Computed values

## cubic CsNa₄Ba (F4̄3m, #216)
r2SCAN results
crystallographic density D_x: 1.92 g/cm³
energy relative to competing phases: 44 meV/atom
E_coh: 1.14 eV/atom
electronic DOS g(E_F): 0.59 per eV per atom

## monoclinic Gd₂Bi₂Ti₃O₁₂ (Pc, #7)
r2SCAN+U results
crystallographic density D_x: 7.44 g/cm³
energy relative to competing phases: -12 meV/atom

## trigonal Zr₄C₃Br₂ (P3̄m1, #164)
r2SCAN results
crystallographic density D_x: 5.99 g/cm³
energy relative to competing phases: 9 meV/atom
E_coh: 6.59 eV/atom
electronic DOS g(E_F): 0.17 per eV per atom

## orthorhombic RbCu₂I₃ (Cmcm, #63)
r2SCAN+rVV10 results
crystallographic density D_x: 4.97 g/cm³
energy relative to competing phases: 12 meV/atom
E_coh: 2.93 eV/atom

## cubic KBaSb (F4̄3m, #216)
r2SCAN results
crystallographic density D_x: 3.53 g/cm³
energy relative to competing phases: 40 meV/atom
E_coh: 2.79 eV/atom

## triclinic Sr₄NiIn (P1̄, #2)
r2SCAN results
crystallographic density D_x: 4.00 g/cm³
energy relative to competing phases: 83 meV/atom
E_coh: 2.53 eV/atom
electronic DOS g(E_F): 0.54 per eV per atom

## Mn3Sn (Cmcm)
r2SCAN results
crystallographic density D_x: 7.09 g/cm³
E_coh: 3.27 eV/atom
electronic DOS g(E_F): 0.874 per eV per atom

## cubic LiCdGa₃As₄ (P4̄3m, #215)
r2SCAN+rVV10 results
crystallographic density D_x: 5.26 g/cm³
E_coh: 3.11 eV/atom

## α-quartz germanium(IV) oxide
r2SCAN+rVV10 results
crystallographic density D_x: 4.39 g/cm³
E_coh: 5.05 eV/atom
experimental value: density = 4.28 g/cm³ (hexagonal quartz-like), cohesive energy = 4.9094 eV per atom (hexagonal, 0 K)

## monoclinic K₇CN₂ (C2/m, #12)
r2SCAN results
crystallographic density D_x: 1.06 g/cm³
energy relative to competing phases: 39 meV/atom
E_coh: 2.57 eV/atom

## orthorhombic Li₄ON₂ (Imm2, #44)
PBEsol results
crystallographic density D_x: 1.82 g/cm³
energy relative to competing phases: 151 meV/atom
electronic DOS g(E_F): 0.07 per eV per atom

## trigonal Mg₂ScAsSe₂ (P3m1, #156)
r2SCAN+rVV10 results
crystallographic density D_x: 4.40 g/cm³
energy relative to competing phases: 65 meV/atom
E_coh: 4.17 eV/atom